Simulation summary

Q: What does HSE give for an As dopant on a P site (As_P) (site 2 of 2) in hexagonal calcium monophosphide in P-62m (1 in 36)?
A: The lattice constant a is 7.650 Å, the lattice constant c is 5.717 Å, the mean distance from the doped site to its nearest neighbour is 2.416 Å and the change in volume per atom is 0.249 %.

Q: What does GGA-PBEsol give for tetragonal As3Ga4InP2 in I-4m2?
A: The formation energy is -0.30 eV per atom.

Task: estimate the r²SCAN result for the (001) surface of Zr3Au2Zn4 in C2/m (7.0 Å film).
Answer: surface energy 1.43 J/m²

Task: estimate the r²SCAN result for orthorhombic Fe9Ge8Re in Cmmm (close pair).
Answer: density of states within about 0.4 eV of the Fermi level 0.538 states/eV per atom, spin polarisation near the Fermi level -11.22 %, net spin moment of the cell 39.36 μB, largest spin moment on one atom 2.468 μB and interaction energy of the pair (negative for attraction) -0.890 eV

Task: estimate the r²SCAN result for the tetragonal AlMoTaTi(110) surface in P4mm (4.6 Å film).
Answer: surface energy 2.27 J/m²

Task: estimate the MACE-MPA-0 (machine-learned potential) result for monoclinic Ag2GeS3 in Cc.
Answer: bulk modulus 49 GPa

Q: What does r2SCAN+rVV10 give for a Cd dopant on a Si site (Cd_Si) (site 2 of 2) in β-iron disilicide (3.12% Cd)?
A: The net spin moment of the cell is 2 μB and the largest spin moment on one atom is 1.437 μB.

Task: estimate the mBEEF result for a neutral Hf antisite on the Al site (Hf_Al) (12-fold site) in tetragonal Al5CoHf in P4/mmm (28-atom cell, from the pure elements).
Answer: formation energy 0.71 eV

Task: estimate the SevenNet-l3i5+D3(BJ) (machine-learned potential) result for rhombohedral BaIPb in R-3m.
Answer: shear modulus (Hill average) 3.21 GPa, Young's modulus (Hill average) 8.91 GPa, elastic constant C11 21.34 GPa, elastic constant C12 16.03 GPa, elastic constant C13 9.50 GPa and elastic constant C33 12.86 GPa

Task: estimate the r²SCAN result for triclinic As6CIn8P in P1 (close pair) (remark: doubtful: the reference from which the result counts may be unsound).
Answer: interaction energy of the pair (negative for attraction) 0.010 eV

Task: estimate the HSE result for a neutral Cd-on-Ga antisite in CdGa2SiO6 in P-3m1 (40-atom cell) (remark: doubtful: a hybrid seldom loses a moment, so this one has probably kept a false state from its start).
Answer: theoretical widest gap near the Fermi level 2.068 eV, theoretical gap between filled and empty levels 0.000 eV, net spin moment of the cell 0.000 μB and largest spin moment on one atom 0.195 μB

Task: estimate the r²SCAN result for a Si dopant on a Mn site (Si_Mn) in Cu2Sb-type manganese aluminum germanide in P4/nmm (1 in 8).
Answer: lattice constant a 3.877 Å, lattice constant c 6.040 Å, mean distance from the doped site to its 12 nearest neighbours 2.650 Å and change in volume per atom 1.901 %

Task: estimate the HSE result for a Ru dopant on a Ge site (Ru_Ge) in tetragonal magnesium orthogermanate in I41/amd (1 in 4).
Answer: theoretical widest gap near the Fermi level 2.581 eV and theoretical gap between filled and empty levels 2.581 eV
In the lab, Mg2GeO4 (spinel, Fd-3m) shows an optical gap of 5.1 eV (film, spectroscopic ellipsometry).

Task: estimate the r²SCAN result for Se substituting for Te in La4SbAs2Te in P2/m (1 in 4).
Answer: substitution energy -0.69 eV

Task: estimate the r2SCAN+rVV10 result for a neutral vacant Se site (Vac_Se) (next to 1 Sn, 1 Ti and 1 Zr) in monoclinic Se8SnTi2Zr in C2/m (36-atom cell).
Answer: density of states within about 0.4 eV of the Fermi level 0.160 states/eV per atom

Q: What does HISS give for the cubic In2La6N(111) surface in Fm-3m (17.5 Å film)?
A: The density of states within about 0.2 eV of the Fermi level is 0.656 states/eV per atom.